r²SCAN run on (100) Mn2B surface (space group I4/mcm, No. 140), thickness t = 7.5 Å finished: density of states N(E) averaged over approximately E_F ± 0.2 eV = 0.641 states/eV per atom, spin polarisation in the vicinity of the Fermi level = -8.66 %, largest on-site spin moment = 3.441 μ_B
LDA run on Ti2Si3 (space group P63/mmc, No. 194), neutral Ti-site vacancy (VTi), 40-atom supercell finished: density of states N(E) averaged over approximately E_F ± 0.4 eV = 0.577 states/eV per atom
LDA run on chalcopyrite ZnGeP2, Ag-on-Ge substitution (AgGe), 1 in every 8 substituted (remark: doubtful) finished: total spin moment m_s of the cell = 0.460 μ_B, largest on-site spin moment = 0.048 μ_B
r²SCAN run on MgCdSTe (space group R3m) finished: V/N = 29.0 Å³ per atom
r²SCAN run on ZrTiSn (space group I4/mmm), (100) surface, 7.9 Å film finished: density of states N(E) averaged over approximately E_F ± 0.2 eV = 0.843 states/eV per atom, spin polarisation in the vicinity of the Fermi level = 3.67 %
PBEsol run on (111) Mg6In2N surface (space group Fm-3m, No. 225), thickness t = 20.4 Å finished: WF = 3.91 eV
r²SCAN+SOC run on SrPtAl6 (space group P4/mmm), neutral Pt-on-Al antisite (5-fold site), 32-atom cell, from the pure elements (remark: doubtful: it includes the strain energy of another functional's geometry) finished: ΔE_f = -2.26 eV
r²SCAN run on ZrSnS2Te2, 2D form finished: lattice constant a = 3.817 Å, lattice constant b = 6.888 Å, vertical height h between the lowest and highest atoms = 3.265 Å
r²SCAN run on (001) Na4SnSe4 surface (space group P-421c, No. 114), thickness t = 3.6 Å finished: average distance from each atom to its closest neighbor = 2.695 Å, z_max − z_min of the slab's atomic positions = 2.421 Å, shortest interatomic contact = 2.578 Å
MACE-MPA-0 (machine-learned potential) run on Ca2PdCuAl4 (space group Amm2, No. 38) (remark: without LO-TO splitting) finished: top zone-centre optical mode = 304 cm^-1
HSE06+D3 run on Bi4STe2Se3 (space group Cm) finished: V/N = 30.5 Å³ per atom
HSE12 run on Hf5In (space group P-62m) finished: density of states N(E) averaged over approximately E_F ± 0.2 eV = 0.446 states/eV per atom
rVV10 run on PtTeCl2 (space group P21/m), Bi substituting for Pt, 1 in 8 (remark: doubtful) finished: calculated widest band gap in the vicinity of the Fermi level = 0.204 eV
r²SCAN run on (001) monoclinic AlNbO4 surface (space group C2/m, No. 12), thickness t = 6.2 Å finished: surface energy per unit area = 0.86 J/m2
PBEsol run on Ta2WMo2 (space group Fmm2, No. 42) finished: elastic-constant Debye temperature T_D = 337.7 K
r²SCAN run on Mg2ScPd (space group F-43m) finished: V/N = 18.8 Å³ per atom
PBEsol run on Ti2Nb5Mo (space group I4/mmm, No. 139), Ta-on-Nb substitution (TaNb) (8-fold site), x_Ta = 20% finished: density of states N(E) averaged over approximately E_F ± 0.4 eV = 1.472 states/eV per atom
PBEsol run on Zr3Mn3Ir3Si2Ge (space group Imm2, No. 44) finished: V/N = 14.2 Å³ per atom
HSE06 run on (101) Hf2MnB2 surface (space group P4/mbm, No. 127), thickness t = 7.3 Å finished: calculated electronic band gap = 0.00 eV
HSE12 run on BaPtAuBi2, (100)-oriented slab, roughly 10 angstroms thick, using the ordered phase's crystallographic axes finished: WF = 3.74 eV
sX-LDA run on MgTiO3 (space group P-1, No. 2) finished: calculated minimum vertical band gap = 5.324 eV [experiment: MgTiO3 (geikielite, R-3): band gap 3.7 eV]
PBEsol run on TiCoAl (space group Cmcm), (110) surface, 10.9 Å film finished: surface energy per unit area = 2.45 J/m2
r²SCAN run on W2N3, C substituting for N (3-fold site) in a sheet, 1 in 21 finished: lattice constant a = 2.900 Å, vertical height h between the lowest and highest atoms = 5.164 Å, average of the 3 shortest interatomic distances from the doping site = 2.021 Å, ΔA_atom/A_atom = 0.396 %
vdW-DF3-opt2 run on AgCdInSe3 (space group Cm), (010) surface, 8.5 Å film (remark: doubtful: it includes the strain energy of another functional's geometry) finished: surface energy per unit area = 0.39 J/m2
optB86b-vdW run on (100) YbMn2Ge2 surface (space group I4/mmm, No. 139), thickness t = 7.8 Å (remark: 4f levels left out) finished: calculated electronic band gap = 0.00 eV
HSE06 run on Li2ZnGeSe4 (space group Pc, No. 7), Pb-on-Li substitution (PbLi) (site 1 of 2), 1 in every 8 substituted (remark: doubtful: it includes the strain energy of another functional's geometry) finished: energy of substitution = 3.00 eV
PBEsol run on Y2Fe3Si (space group P63/mmc) finished: S-wave velocity of the polycrystalline material = 3.105 km s⁻¹, elastic-constant Debye temperature T_D = 415.3 K
r²SCAN run on YbCu2 (space group P63/mmc, No. 194) finished: lattice constant a = 5.176 Å, lattice constant c = 8.415 Å
r²SCAN run on LiSr3TaO6 (space group R-3c, No. 167), neutral Ta-site vacancy (VTa), 44-site supercell, all Δμ = 0 relative to the elemental phases (remark: doubtful: it includes the strain energy of another functional's geometry) finished: ΔE_f = 17.54 eV
PBEsol run on La2Rh2Pd, (100)-oriented slab, roughly 9 angstroms thick, using the ordered phase's crystallographic axes finished: density of states N(E) averaged over approximately E_F ± 0.2 eV = 0.691 states/eV per atom
PBEsol run on CaScAu4 (space group P4/mmm, No. 123), Li-on-Au substitution (LiAu) (next to 5 Au, 4 Ca and 1 Sc), 1 in every 16 substituted finished: energy of substitution = 0.34 eV
r²SCAN run on K2LaYO4 (space group P2/m), Rb substituting for K (site 2 of 2), 1 in 8 finished: energy of substitution = 0.29 eV